r²SCAN run on KAgTe₂ (P4/mbm, #127) finished: hole effective mass in the heaviest direction = 1.62 m_e, hole density-of-states effective mass = 3.16 m_e, splitting between the top two valence bands at the VBM = 0.00 eV, minimum splitting between the top two valence bands near the VBM = 0.00 eV, contrast between electron and hole directions = 10.5, heavier-carrier mean m* = 0.93 m_e